Relaxed structures from a DFT study of interstitial O near the interface of Al2O3 on As-terminated In0.5Ga0.5As(001)

They can include metastable forms and reference structures, such as a clean host or a free molecule. Learned potentials proposed many of the starting structures, and made any amorphous part.

A periodic cell (Al58As56Ga24H4In24O82), relaxed in r2SCAN:
248
Lattice="11.849 0 0 0 11.7451 0 -0.5169 -0.4714 31.2563" pbc="T T T"
As 0.946 0.732 0.221
As 7.974 2.057 0.232
As 4.129 4.626 0.154
As 8.148 7.723 0.244
As 10.655 4.8 0.39
H 5.215 5.671 0.369
As 0.68 6.464 0.475
As 3.497 9.352 0.633
As 9.646 9.679 0.601
In 5.824 8.696 1.532
In 11.808 2.735 1.576
Ga 2.665 11.46 1.599
Ga 8.572 -0.02 1.714
In 5.753 2.916 1.666
Ga 2.626 5.629 1.856
Ga 9.03 5.917 1.854
In 11.724 8.587 1.861
As 4.113 1.316 3.002
As 10.104 1.353 3.12
As 7.414 4.388 3.102
As 4.212 7.094 3.097
As 7.312 10.145 3.173
As 1.419 4.094 3.311
As 1.414 10.111 3.293
As 10.174 7.268 3.497
In 5.743 -0.036 4.555
Ga 8.713 2.811 4.586
Ga 2.827 8.531 4.561
Ga 2.87 2.726 4.694
In 5.737 5.682 4.679
In 11.607 11.584 4.684
In 11.744 5.645 4.801
Ga 8.695 8.725 4.761
As 4.477 9.816 5.854
As 1.454 1.266 6.136
As 7.326 1.371 6.102
As 7.409 7.104 6.133
As 4.175 4.212 6.18
As 10.079 4.179 6.169
As 1.475 7.207 6.175
As 10.04 10.172 6.219
O 3.725 10.429 7.329
Ga 8.672 -0.087 7.619
In 11.718 2.746 7.621
Ga 2.798 5.716 7.62
Ga 8.747 5.682 7.622
In 11.681 8.677 7.645
In 5.755 2.781 7.677
In 5.884 8.538 7.651
Ga 2.604 -0.002 7.902
As 10.042 1.354 9.089
As 1.398 4.296 9.093
As 7.318 4.31 9.12
As 4.117 7.221 9.069
As 10.037 7.217 9.097
As 7.312 10.195 9.09
As 4.116 1.425 9.22
As 1.276 10.169 9.241
Ga 8.699 2.838 10.543
In 5.714 -0.122 10.613
Ga 2.76 2.899 10.622
In 11.607 5.727 10.569
In 5.673 5.769 10.589
Ga 2.743 8.667 10.558
Ga 8.671 8.728 10.571
In 11.548 -0.092 10.666
As 1.357 1.422 12.028
As 7.345 1.412 12.03
As 1.355 7.19 12.021
As 7.285 7.246 12.023
As 4.156 10.07 12.019
As 10.058 4.225 12.069
As 4.115 4.305 12.125
As 10.009 10.165 12.119
Ga 2.764 -0.131 13.324
Ga 8.641 5.731 13.419
Ga 8.711 0.002 13.527
Ga 2.65 5.719 13.528
In -0.201 8.668 13.532
In -0.188 2.819 13.639
In 5.785 2.856 13.574
In 5.732 8.66 13.619
As 4.119 1.267 14.803
As 1.409 10.271 14.842
As 9.949 7.158 14.894
As 7.374 10.293 14.93
As 3.986 7.15 14.974
As 7.304 4.439 15.072
As 10.104 1.359 15.168
As 1.37 4.279 15.17
Ga 8.762 8.802 16.334
Ga 2.829 8.889 16.313
In 5.588 -0.181 16.402
Ga 2.765 2.546 16.421
Ga 8.682 2.949 16.481
In 11.505 5.808 16.506
In -0.112 -0.212 16.637
In 5.502 5.736 16.595
As 0.733 7.995 17.528
As 6.565 7.988 17.526
H 8.403 0.337 17.731
As 2.109 0.604 17.793
As 7.302 1.38 17.772
As 4.555 3.519 17.764
As 10.62 9.484 17.949
As 4.655 9.619 17.906
As 9.976 4.516 18.252
H 1.054 7.705 18.981
Al 3.001 3.969 19.439
O 9.595 -0.222 19.74
O 1.4 4.681 19.748
O 6.874 5.904 19.824
Al -0.172 3.763 19.861
Al 6.916 7.855 19.913
O -0.005 1.977 19.969
Al 8.629 5.719 19.972
Al 1.573 1.076 20.088
Al 7.465 1.759 20.194
O 6.94 9.627 20.19
O 4.511 0.377 20.311
O 8.77 7.494 20.399
Al 10.4 1.065 20.498
O 9.135 2.35 20.52
Al 8.326 10.684 20.518
O 3.817 5.178 20.559
Al 5.614 10.834 20.601
O 2.739 2.521 20.663
O 6.102 2.818 20.703
Al 4.501 1.991 20.752
O 7.117 0.181 20.946
Al 5.472 5.758 20.876
Al 2.126 5.858 21.038
O 5.453 7.526 21.087
O 1.147 -0.102 21.286
O 2.631 7.535 21.401
O 11.143 3.883 21.588
O 8.739 4.971 21.602
O 0.383 6.407 21.596
Al 9.85 8.257 21.651
O -0.301 8.91 21.838
O 9.133 9.883 21.874
Al 9.337 3.338 22.015
Al 4.141 8.333 22.003
O 4.73 10.05 22.002
O 10.501 0.749 22.276
O 6.24 5.144 22.406
Al 1.081 7.867 22.387
Al 0.66 10.416 22.368
O 4.419 2.671 22.492
Al 6.182 3.343 22.457
O 1.985 4.778 22.497
O 7.798 2.562 22.64
Al 0.185 5.005 22.626
Al 2.712 3.207 22.722
Al 7.928 5.915 22.916
O 9.299 7.173 22.981
O 1.939 9.408 23.032
Al 9.744 10.862 23.212
Al 11.415 1.853 23.334
O 1.242 2.43 23.297
Al 4.8 10.986 23.565
O 5.895 0.752 23.739
O 10.103 3.009 23.673
O 4.107 7.724 23.708
O 11.418 10.739 23.816
O 8.477 0.03 24.002
Al 7.477 1.487 24.008
O 3.537 0.521 24.104
O 1.237 7.305 24.086
O 7.1 7.078 24.215
O 6.12 3.156 24.306
O -0.402 5.179 24.313
Al 4.639 1.947 24.422
O 8.317 4.866 24.379
O 6.141 10.012 24.355
O 9.069 9.447 24.524
O 3.228 3.302 24.603
Al 8.822 7.726 24.616
Al 2.589 8.572 24.557
Al 5.403 7.191 24.769
O 3.775 9.973 24.839
Al 9.961 4.305 24.898
Al 7.722 10.452 24.948
O -0.027 1.406 25.012
Al 6.686 4.628 25.101
Al 1.534 2.396 25.197
O 5.127 5.486 25.256
Al 0.828 6.08 25.316
Al -0.122 -0.283 25.396
Al 3.028 -0.294 25.659
O 7.905 1.665 25.802
Al 3.613 4.617 25.791
O 2.491 5.904 25.928
O 9.584 6.965 25.948
O 1.365 10.739 25.929
Al 5.327 9.851 25.977
O 4.949 1.967 26.25
O 0.99 3.694 26.224
O 2.464 1.305 26.27
O 5.338 8.093 26.303
O 2.251 8.437 26.317
O 9.867 3.457 26.442
O 10.325 0.034 26.476
Al 9.538 1.665 26.59
O 7.117 10.256 26.584
O 6.83 4.088 26.745
Al 6.563 2.325 26.76
O 0.311 6.703 26.902
O 4.422 11.112 26.869
Al 10.6 7.546 27.233
O 11.16 9.244 27.256
Al 1.153 9.552 27.337
O 3.524 3.85 27.432
Al 3.512 2.03 27.523
Al 2.163 6.977 27.468
Al 1.117 3.653 27.963
Al 5.222 7.616 28.035
Al 10.636 10.816 27.984
O 3.853 6.521 28.238
Al 7.701 10.012 28.247
Al 9.706 3.701 28.298
Al 6.773 4.845 28.336
O 9.39 1.926 28.362
O 6.907 2.018 28.426
O 6.608 6.581 28.409
O 8.422 8.459 28.353
O 0.476 11.124 28.369
O 1.862 2.127 28.604
Al 4.761 11.214 28.634
O 11.368 4.101 28.67
O 8.48 4.91 28.75
O 1.701 5.29 28.681
O 1.786 8.437 28.658
O 9.059 11.107 28.712
O 10.357 6.754 28.825
O 4.716 9.153 28.772
O 4.464 1.333 28.89
Al 3.635 4.88 28.955
O 6.556 11.165 29.001
Al 8.457 6.854 29.081
Al 8.01 0.799 29.197
O 5.44 4.098 29.2
O 2.986 11.031 29.176
Al 1.564 0.456 29.341
Al -0.064 5.732 29.322
Al 3.074 9.269 29.579
Al 5.673 2.355 29.697
H 9.572 9.38 30.429

A periodic cell (Al58As56Ga24H4In24O82), relaxed in r2SCAN:
248
Lattice="11.849 0 0 0 11.7451 0 -0.5169 -0.4714 31.2563" pbc="T T T"
As 0.941 0.763 0.219
As 7.957 2.088 0.23
As 4.157 4.742 0.195
As 8.137 7.762 0.257
As 10.671 4.871 0.4
H 5.269 5.765 0.369
As 0.688 6.547 0.471
As 3.52 9.391 0.64
As 9.616 9.727 0.633
In -0.024 2.788 1.564
In 5.842 8.758 1.581
Ga 2.672 11.5 1.59
In 5.747 2.974 1.671
Ga 8.542 0.03 1.75
Ga 2.646 5.776 1.872
Ga 9.029 5.97 1.865
In 11.709 8.643 1.875
As 4.138 1.326 2.986
As 10.107 1.405 3.111
As 7.414 4.441 3.108
As 4.216 7.225 3.175
As 1.445 4.184 3.263
As 1.415 10.163 3.293
As 7.32 10.193 3.251
As 10.165 7.321 3.519
In 5.677 -0.06 4.632
Ga 2.884 2.785 4.603
Ga 8.712 2.85 4.577
In 5.752 5.757 4.686
Ga 2.841 8.68 4.655
In 11.604 11.632 4.675
In 11.743 5.677 4.775
Ga 8.738 8.784 4.844
As 1.421 1.41 6.023
As 7.353 1.363 6.073
As 4.217 4.2 6.125
As 4.131 10.186 6.139
As 10.032 4.27 6.153
As 1.53 7.186 6.158
As 7.302 7.269 6.18
As 10.173 10.183 6.326
Ga 2.746 -0.022 7.488
Ga 8.676 -0.092 7.617
In 5.814 2.799 7.639
In 11.677 2.804 7.585
Ga 2.833 5.649 7.578
Ga 8.675 5.777 7.61
In -0.088 8.501 7.733
In 5.708 8.729 7.665
As 9.986 1.419 9.04
As 4.197 7.074 9.041
As 4.158 1.372 9.056
As 1.41 4.271 9.071
As 7.342 4.316 9.105
As 7.321 10.195 9.108
As 10.019 7.179 9.153
O 1.412 8.899 9.278
As 1.808 10.714 9.47
In 11.521 -0.026 10.526
Ga 2.779 2.805 10.54
Ga 8.651 2.813 10.544
In 11.572 5.616 10.581
In 5.729 5.698 10.623
Ga 2.7 8.223 10.565
Ga 8.66 8.71 10.587
In 5.643 11.572 10.589
As 4.054 9.928 11.907
As 7.308 1.346 12.008
As 1.345 1.407 12.001
As 7.293 7.223 12.045
As 10.076 10.157 12.037
As 4.123 4.214 12.088
As 10.021 4.15 12.092
As 1.292 6.995 12.129
Ga 2.74 11.537 13.248
Ga 8.637 5.694 13.43
Ga 8.733 -0.046 13.477
In -0.206 8.641 13.524
In -0.178 2.779 13.647
In 5.78 2.791 13.576
Ga 2.669 5.571 13.578
In 5.683 8.647 13.578
As 4.104 1.183 14.765
As 1.41 10.229 14.824
As 9.955 7.12 14.887
As 7.392 10.237 14.881
As 3.996 7.079 14.96
As 7.296 4.387 15.068
As 10.103 1.306 15.151
As 1.373 4.19 15.222
Ga 2.833 8.831 16.281
Ga 8.757 8.755 16.321
In 5.609 -0.237 16.357
Ga 2.775 2.439 16.431
Ga 8.681 2.897 16.469
In 11.513 5.776 16.508
In 5.508 5.686 16.6
In -0.114 11.484 16.629
As 0.738 7.964 17.521
As 6.566 7.953 17.515
H 8.403 0.291 17.729
As 2.108 0.516 17.809
As 7.3 1.332 17.765
As 4.55 3.46 17.771
As 10.614 9.441 17.939
As 4.649 9.582 17.869
As 9.968 4.494 18.246
H 1.064 7.676 18.974
Al 2.996 3.958 19.433
O 9.607 -0.236 19.736
O 1.398 4.674 19.741
O 6.873 5.898 19.822
Al -0.174 3.753 19.855
Al 6.915 7.851 19.904
O -0.002 1.967 19.96
Al 8.627 5.71 19.966
Al 1.572 1.06 20.089
Al 7.47 1.746 20.186
O 6.939 9.625 20.178
O 4.53 0.373 20.305
O 8.769 7.487 20.396
Al 10.404 1.056 20.495
O 9.136 2.339 20.516
O 3.817 5.174 20.543
Al 8.335 10.674 20.51
Al 5.63 10.837 20.619
Al 4.506 1.993 20.725
O 2.734 2.508 20.656
O 6.114 2.811 20.696
Al 5.471 5.756 20.873
O 7.134 0.173 20.957
Al 2.126 5.854 21.03
O 5.453 7.524 21.084
O 1.144 -0.105 21.298
O 2.633 7.529 21.402
O 11.145 3.874 21.583
O 8.74 4.964 21.597
O 0.384 6.4 21.593
Al 9.851 8.249 21.648
O -0.301 8.902 21.842
O 9.133 9.874 21.873
Al 9.338 3.33 22.01
Al 4.142 8.33 22.003
O 4.734 10.048 22.006
O 10.501 0.744 22.275
O 6.239 5.14 22.401
Al 1.083 7.859 22.389
Al 0.656 10.409 22.375
O 4.421 2.669 22.478
Al 6.183 3.338 22.451
O 1.989 4.771 22.486
O 7.799 2.559 22.641
Al 0.188 4.996 22.621
Al 2.714 3.199 22.712
Al 7.928 5.909 22.91
O 9.296 7.168 22.979
O 1.938 9.402 23.034
Al 9.741 10.855 23.212
Al 11.416 1.849 23.331
O 1.242 2.431 23.295
Al 4.797 10.986 23.57
O 5.895 0.752 23.742
O 10.104 3.005 23.669
O 4.107 7.727 23.709
O 11.414 10.736 23.82
O 8.476 0.027 24.004
Al 7.478 1.485 24.007
O 3.536 0.523 24.105
O 1.24 7.298 24.087
O 7.098 7.073 24.214
O 6.118 3.158 24.303
O -0.401 5.175 24.308
Al 4.639 1.95 24.421
O 8.317 4.864 24.374
O 6.139 10.011 24.359
O 9.063 9.444 24.522
O 3.228 3.304 24.599
Al 8.819 7.722 24.613
Al 2.589 8.57 24.559
Al 5.403 7.193 24.771
O 3.772 9.976 24.843
Al 9.961 4.302 24.89
O -0.027 1.408 25.011
Al 7.719 10.452 24.951
Al 6.685 4.632 25.096
Al 1.534 2.401 25.195
O 5.125 5.488 25.255
Al 0.83 6.071 25.317
Al -0.124 -0.281 25.397
Al 3.026 -0.288 25.662
O 7.906 1.67 25.799
Al 3.613 4.619 25.791
O 2.494 5.908 25.931
O 9.581 6.968 25.948
O 1.363 10.746 25.934
Al 5.324 9.855 25.982
O 4.946 1.976 26.25
O 0.99 3.704 26.221
O 2.463 1.312 26.271
O 5.339 8.096 26.305
O 2.245 8.442 26.319
O 9.868 3.461 26.439
O 10.323 0.038 26.477
Al 9.536 1.669 26.591
O 7.114 10.264 26.588
O 6.829 4.096 26.743
Al 6.562 2.333 26.753
O 0.31 6.702 26.902
O 4.422 11.121 26.868
Al 10.601 7.548 27.228
O 11.158 9.247 27.257
Al 1.151 9.558 27.341
O 3.521 3.86 27.437
Al 3.509 2.041 27.524
Al 2.162 6.983 27.469
Al 1.115 3.665 27.963
Al 5.223 7.623 28.039
Al 10.631 10.819 27.984
O 3.851 6.531 28.24
Al 9.703 3.711 28.29
Al 6.769 4.848 28.338
Al 7.694 10.024 28.253
O 9.391 1.935 28.363
O 6.908 2.023 28.417
O 6.604 6.583 28.419
O 8.408 8.47 28.365
O 0.47 11.129 28.373
O 1.858 2.137 28.603
Al 4.759 11.225 28.635
O 11.364 4.111 28.67
O 1.698 5.297 28.688
O 1.787 8.446 28.661
O 9.056 11.118 28.714
O 8.476 4.913 28.755
O 10.348 6.763 28.821
O 4.716 9.163 28.769
O 4.46 1.344 28.892
Al 3.632 4.894 28.962
O 6.552 11.179 29.007
Al 8.451 6.865 29.087
Al 8.011 0.812 29.199
O 5.434 4.099 29.202
O 2.981 11.041 29.169
Al 1.559 0.466 29.338
Al -0.074 5.743 29.327
Al 3.075 9.28 29.579
Al 5.68 2.358 29.69
H 9.529 9.452 30.461

A periodic cell (Al58As56Ga24H4In24O82), relaxed in r2SCAN:
248
Lattice="11.849 0 0 0 11.7451 0 -0.5169 -0.4714 31.2563" pbc="T T T"
As 0.917 0.757 0.213
As 7.931 2.095 0.227
As 4.134 4.74 0.197
As 8.101 7.753 0.246
As 10.648 4.867 0.378
H 5.25 5.756 0.382
As 0.663 6.546 0.473
As 3.422 9.356 0.62
As 9.578 9.72 0.63
In 11.798 2.789 1.543
In 5.751 8.731 1.523
Ga 2.631 11.483 1.597
Ga 8.497 0.03 1.724
In 5.71 2.962 1.677
Ga 9.002 5.955 1.846
Ga 2.617 5.771 1.876
In 11.67 8.638 1.881
As 4.097 1.32 2.998
As 10.064 1.419 3.076
As 7.375 4.441 3.103
As 4.175 7.218 3.189
As 7.193 10.202 3.157
As 1.409 4.176 3.258
As 1.381 10.151 3.307
As 10.121 7.302 3.509
Ga 2.85 2.794 4.611
Ga 8.678 2.854 4.562
In 5.629 11.671 4.647
In 11.563 11.658 4.635
In 5.707 5.737 4.697
Ga 2.792 8.661 4.689
Ga 8.569 8.763 4.69
In 11.734 5.682 4.784
As 1.392 1.407 6.028
As 7.3 1.387 6.066
As 10.017 4.258 6.141
As 9.918 10.229 6.085
As 4.155 4.221 6.159
As 1.456 7.215 6.21
As 7.266 7.256 6.164
As 4.105 10.166 6.172
Ga 2.731 -0.009 7.502
In 11.504 8.687 7.458
Ga 8.633 -0.071 7.586
In 5.75 2.785 7.646
In 11.662 2.813 7.59
Ga 2.804 5.709 7.642
Ga 8.674 5.772 7.595
In 5.687 8.698 7.687
As 1.118 10.403 8.765
As 10.069 1.323 9.05
As 4.141 1.296 9.096
As 7.388 4.241 9.084
As 1.419 4.254 9.083
As 4.273 7.026 9.119
As 10.058 7.213 9.081
As 7.34 10.176 9.09
O 2.117 9.058 9.305
Ga 2.795 2.788 10.544
Ga 8.755 2.791 10.523
In 11.652 5.709 10.547
In 5.752 -0.155 10.608
In 11.614 -0.092 10.62
In 5.812 5.617 10.627
Ga 8.699 8.695 10.558
Ga 2.985 8.347 10.735
As 1.415 1.367 12.026
As 7.388 1.376 12.02
As 10.101 4.195 12.049
As 7.337 7.205 12.033
As 4.222 10.023 12.047
As 4.149 4.192 12.092
As 1.391 7.065 12.109
As 10.091 10.123 12.07
Ga 2.807 -0.192 13.338
Ga 8.69 5.691 13.422
Ga 8.774 -0.049 13.496
In -0.159 8.622 13.54
In -0.152 2.777 13.622
In 5.823 2.795 13.579
Ga 2.695 5.582 13.562
In 5.79 8.611 13.643
As 4.16 1.211 14.815
As 1.442 10.223 14.848
As 9.994 7.114 14.9
As 7.446 10.246 14.923
As 4.03 7.075 14.962
As 7.338 4.395 15.065
As 10.141 1.316 15.156
As 1.402 4.189 15.204
Ga 2.869 8.825 16.293
Ga 8.812 8.754 16.344
In 5.646 -0.235 16.391
Ga 2.801 2.467 16.447
Ga 8.713 2.907 16.474
In 11.547 5.763 16.513
In 5.546 5.688 16.603
In -0.081 11.49 16.64
As 0.777 7.95 17.53
As 6.603 7.951 17.521
H 8.438 0.311 17.75
As 2.136 0.535 17.815
As 7.331 1.348 17.775
As 4.575 3.479 17.786
As 4.681 9.574 17.882
As 10.663 9.439 17.958
As 9.985 4.498 18.251
H 1.107 7.665 18.982
Al 3.007 3.961 19.44
O 9.619 -0.242 19.741
O 1.406 4.673 19.744
O 6.882 5.898 19.829
Al -0.165 3.752 19.861
Al 6.926 7.85 19.912
O 0.005 1.966 19.962
Al 8.636 5.711 19.972
Al 1.579 1.063 20.093
Al 7.476 1.751 20.199
O 6.949 9.625 20.185
O 4.537 0.373 20.308
O 8.778 7.487 20.399
Al 10.412 1.054 20.5
O 9.145 2.338 20.522
Al 8.342 10.675 20.517
O 3.822 5.177 20.553
Al 5.637 10.835 20.621
Al 4.51 1.991 20.737
O 2.742 2.51 20.657
O 6.115 2.812 20.703
Al 5.477 5.756 20.877
O 7.14 0.174 20.958
Al 2.131 5.855 21.033
O 5.46 7.524 21.086
O 1.146 -0.105 21.298
O 2.637 7.532 21.401
O 11.151 3.873 21.588
O 8.747 4.964 21.602
O 0.387 6.402 21.59
Al 9.855 8.25 21.654
O -0.299 8.904 21.843
O 9.136 9.874 21.879
Al 9.343 3.331 22.015
Al 4.147 8.331 22.004
O 4.738 10.048 22.006
O 10.505 0.745 22.279
O 6.243 5.141 22.405
Al 1.086 7.862 22.386
Al 0.657 10.411 22.377
O 4.422 2.671 22.485
Al 6.185 3.339 22.457
O 1.991 4.774 22.491
O 7.801 2.559 22.641
Al 0.19 5.001 22.623
Al 2.717 3.205 22.724
Al 7.93 5.909 22.915
O 9.296 7.17 22.983
O 1.94 9.404 23.032
Al 9.741 10.855 23.219
Al 11.417 1.852 23.334
O 1.244 2.432 23.298
Al 4.797 10.987 23.571
O 5.895 0.753 23.742
O 10.105 3.007 23.673
O 4.109 7.727 23.709
O 11.414 10.734 23.823
O 8.476 0.029 24.006
Al 7.478 1.486 24.009
O 3.536 0.524 24.105
O 1.241 7.298 24.082
O 7.097 7.073 24.218
O 6.12 3.159 24.306
O 11.446 5.178 24.308
Al 4.639 1.95 24.423
O 8.316 4.863 24.378
O 6.138 10.012 24.36
O 9.062 9.446 24.527
O 3.228 3.306 24.602
Al 8.815 7.724 24.617
Al 2.589 8.571 24.556
Al 5.402 7.194 24.775
O 3.772 9.977 24.841
Al 9.961 4.304 24.896
O -0.026 1.408 25.012
Al 7.718 10.454 24.955
Al 6.684 4.634 25.1
Al 1.531 2.401 25.198
O 5.123 5.489 25.257
Al 0.828 6.075 25.314
Al -0.127 -0.279 25.4
Al 3.024 -0.288 25.662
O 7.902 1.67 25.801
Al 3.611 4.62 25.796
O 2.49 5.908 25.93
O 9.576 6.964 25.948
O 1.362 10.747 25.931
Al 5.322 9.857 25.982
O 0.986 3.704 26.221
O 2.46 1.312 26.272
O 4.942 1.976 26.25
O 5.333 8.098 26.308
O 2.243 8.442 26.313
O 9.863 3.462 26.443
O 10.318 0.041 26.478
Al 9.53 1.671 26.596
O 7.109 10.267 26.59
O 6.822 4.096 26.746
Al 6.557 2.332 26.754
O 0.306 6.706 26.895
O 4.417 11.118 26.871
Al 10.596 7.547 27.227
O 11.149 9.249 27.25
Al 1.143 9.556 27.332
O 3.515 3.86 27.439
Al 3.502 2.041 27.526
Al 2.154 6.984 27.466
Al 1.107 3.666 27.963
Al 5.212 7.624 28.042
Al 10.624 10.819 27.984
O 3.842 6.531 28.24
Al 9.696 3.713 28.297
Al 6.759 4.849 28.34
Al 7.688 10.024 28.255
O 9.382 1.937 28.367
O 6.9 2.021 28.417
O 6.594 6.584 28.414
O 8.401 8.47 28.363
O 0.465 11.128 28.367
O 1.85 2.137 28.603
O 1.772 8.444 28.65
Al 4.75 11.222 28.638
O 11.358 4.112 28.669
O 1.689 5.298 28.688
O 9.049 11.119 28.714
O 8.466 4.916 28.752
O 10.342 6.763 28.819
O 4.702 9.162 28.776
O 4.452 1.342 28.892
Al 3.623 4.896 28.966
O 6.544 11.175 29.01
Al 8.442 6.864 29.085
Al 8.002 0.812 29.202
O 5.426 4.099 29.206
O 2.973 11.042 29.173
Al 1.549 0.465 29.338
Al -0.083 5.743 29.332
Al 3.054 9.279 29.574
Al 5.671 2.357 29.69
H 9.497 9.446 30.46

A periodic cell (Al58As56Ga24H4In24O82), relaxed in r2SCAN:
248
Lattice="11.849 0 0 0 11.7451 0 -0.5169 -0.4714 31.2563" pbc="T T T"
As 0.943 0.773 0.238
As 7.91 2.097 0.219
As 4.122 4.729 0.217
As 8.132 7.755 0.255
As 10.662 4.851 0.423
H 5.229 5.755 0.408
As 0.68 6.514 0.526
As 3.445 9.352 0.639
As 9.635 9.711 0.609
In 5.781 8.736 1.541
In -0.025 2.784 1.601
Ga 2.632 11.465 1.621
Ga 8.517 0.025 1.664
In 5.705 2.975 1.688
Ga 2.624 5.717 1.947
Ga 9.014 5.964 1.87
In 11.696 8.621 1.924
As 4.102 1.313 3.02
As 10.034 1.413 3.051
As 7.374 4.454 3.109
As 7.29 10.185 3.137
As 4.178 7.223 3.205
As 1.406 4.136 3.387
As 1.378 10.169 3.352
As 10.123 7.306 3.542
In 5.789 -0.001 4.558
Ga 8.706 2.888 4.556
In 11.394 11.563 4.618
Ga 2.869 2.7 4.722
In 5.69 5.725 4.705
Ga 2.813 8.682 4.715
Ga 8.619 8.78 4.783
In 11.734 5.734 4.866
As 4.369 10.137 6.049
As 1.116 1.363 6.06
As 7.391 1.41 6.068
As 4.176 4.19 6.2
As 9.996 4.304 6.172
As 7.274 7.223 6.168
As 1.513 7.251 6.262
As 10.002 10.105 6.268
Ga 8.693 -0.067 7.607
In 5.934 2.901 7.623
Ga 2.812 5.69 7.643
Ga 8.728 5.86 7.624
In 11.521 2.83 7.689
In 5.771 8.662 7.723
Ga 3.435 11.604 7.694
In 0.096 8.843 7.834
As 1.145 11.356 7.859
As 1.404 4.244 9.079
As 7.37 4.428 9.144
As 4.028 7.256 9.11
As 10.148 7.289 9.083
As 7.372 10.181 9.115
As 10.021 1.291 9.174
As 4.412 1.452 9.185
O 1.061 9.443 9.806
In 0.052 11.42 10.373
Ga 2.789 2.797 10.539
Ga 8.675 2.824 10.526
In 11.609 5.687 10.565
In 5.644 5.813 10.595
Ga 2.493 8.579 10.607
Ga 8.75 8.708 10.575
In 5.824 11.557 10.697
As 1.426 1.298 11.934
As 4.099 10.009 11.931
As 7.322 7.235 12.007
As 10.171 10.181 11.985
As 7.386 1.404 12.076
As 4.137 4.228 12.067
As 10.057 4.178 12.051
As 1.328 7.042 12.13
Ga 2.817 -0.185 13.314
Ga 8.652 5.695 13.405
Ga 8.826 -0.042 13.46
In -0.161 2.719 13.544
In -0.21 8.633 13.52
In 5.792 2.828 13.583
Ga 2.681 5.587 13.55
In 5.714 8.63 13.56
As 4.139 1.226 14.803
As 1.431 10.226 14.816
As 7.426 10.25 14.839
As 4.012 7.086 14.944
As 9.952 7.12 14.881
As 10.152 1.312 15.149
As 1.372 4.158 15.149
As 7.323 4.407 15.066
In 5.66 -0.225 16.345
Ga 2.853 8.84 16.272
Ga 8.767 8.762 16.305
Ga 2.777 2.471 16.437
Ga 8.714 2.911 16.458
In 11.525 5.752 16.463
In 5.531 5.708 16.591
In -0.073 11.482 16.626
As 0.754 7.942 17.49
As 6.587 7.969 17.513
H 8.44 0.311 17.74
As 2.134 0.535 17.814
As 7.333 1.348 17.758
As 4.555 3.493 17.766
As 10.637 9.434 17.918
As 4.674 9.603 17.854
As 9.983 4.503 18.241
H 1.07 7.641 18.943
Al 3.002 3.963 19.437
O 9.618 -0.246 19.74
O 1.401 4.674 19.746
O 6.876 5.901 19.822
Al -0.171 3.754 19.856
Al 6.92 7.852 19.905
O -0.001 1.967 19.962
Al 8.632 5.713 19.966
Al 1.573 1.063 20.09
Al 7.468 1.752 20.185
O 6.942 9.624 20.185
O 4.528 0.372 20.314
O 8.773 7.488 20.4
Al 10.406 1.053 20.497
O 9.137 2.337 20.519
Al 8.337 10.674 20.513
O 3.818 5.176 20.553
Al 5.631 10.836 20.618
Al 4.503 1.99 20.743
O 2.738 2.512 20.66
O 6.108 2.811 20.702
O 7.135 0.176 20.948
Al 5.473 5.757 20.873
Al 2.126 5.855 21.034
O 5.454 7.525 21.083
O 1.141 -0.103 21.299
O 2.633 7.532 21.403
O 11.144 3.876 21.584
O 8.74 4.965 21.598
O 0.383 6.403 21.594
Al 9.848 8.25 21.656
O -0.305 8.905 21.844
O 9.128 9.874 21.879
Al 9.338 3.331 22.011
Al 4.144 8.33 22.005
O 4.736 10.047 22.008
O 10.498 0.743 22.278
O 6.24 5.141 22.403
Al 1.081 7.863 22.386
Al 0.652 10.412 22.376
O 4.418 2.671 22.489
Al 6.182 3.34 22.457
O 1.985 4.774 22.492
O 7.798 2.561 22.644
Al 0.185 4.999 22.622
Al 2.71 3.203 22.721
Al 7.927 5.907 22.914
O 9.29 7.169 22.987
O 1.935 9.406 23.034
Al 9.737 10.855 23.216
Al 11.412 1.848 23.333
O 1.238 2.43 23.3
Al 4.794 10.986 23.572
O 5.891 0.755 23.74
O 10.103 3.006 23.671
O 4.105 7.727 23.711
O 11.41 10.734 23.824
O 8.472 0.025 24.009
Al 7.475 1.483 24.007
O 3.533 0.523 24.108
O 1.238 7.302 24.084
O 7.093 7.065 24.227
O 6.115 3.161 24.309
O 11.444 5.178 24.309
Al 4.634 1.951 24.422
O 8.315 4.862 24.378
O 6.134 10.014 24.365
O 9.059 9.44 24.53
O 3.22 3.304 24.605
Al 8.814 7.717 24.625
Al 2.585 8.572 24.559
Al 5.395 7.192 24.779
O 3.767 9.976 24.844
Al 9.959 4.301 24.895
O -0.034 1.406 25.013
Al 7.716 10.448 24.958
Al 6.681 4.639 25.101
Al 1.525 2.399 25.201
O 5.115 5.487 25.26
Al 0.822 6.081 25.314
Al -0.132 -0.282 25.401
Al 3.019 -0.291 25.664
O 7.9 1.67 25.799
Al 3.604 4.618 25.799
O 2.481 5.904 25.935
O 1.355 10.745 25.939
O 9.574 6.962 25.961
Al 5.318 9.853 25.985
O 0.976 3.694 26.232
O 2.454 1.308 26.274
O 4.936 1.976 26.25
O 5.327 8.094 26.313
O 2.241 8.441 26.319
O 9.861 3.459 26.443
O 10.317 0.036 26.483
Al 9.528 1.667 26.593
O 7.109 10.256 26.594
Al 6.553 2.336 26.747
O 6.819 4.1 26.749
O 0.304 6.708 26.896
O 4.413 11.114 26.875
Al 10.596 7.541 27.245
O 11.148 9.244 27.266
Al 1.141 9.555 27.341
O 3.51 3.858 27.444
Al 3.497 2.038 27.526
Al 2.145 6.983 27.47
Al 1.097 3.657 27.972
Al 5.205 7.618 28.047
Al 10.623 10.817 27.992
O 3.832 6.526 28.248
Al 9.689 3.708 28.293
Al 6.753 4.847 28.347
Al 7.69 10.014 28.258
O 9.374 1.932 28.365
O 6.892 2.019 28.41
O 6.589 6.582 28.426
O 8.41 8.46 28.367
O 0.462 11.127 28.384
O 1.848 2.132 28.61
Al 4.747 11.217 28.641
O 11.348 4.097 28.687
O 1.679 5.287 28.706
O 1.772 8.442 28.66
O 9.046 11.114 28.72
O 8.462 4.909 28.762
O 10.351 6.75 28.84
O 4.7 9.156 28.784
O 4.446 1.337 28.891
Al 3.611 4.89 28.972
O 6.543 11.17 29.009
Al 8.445 6.857 29.097
Al 7.994 0.809 29.194
O 5.416 4.098 29.214
O 2.973 11.037 29.184
Al 1.553 0.462 29.349
Al -0.088 5.717 29.375
Al 3.055 9.274 29.586
Al 5.665 2.352 29.685
H 9.589 9.379 30.442
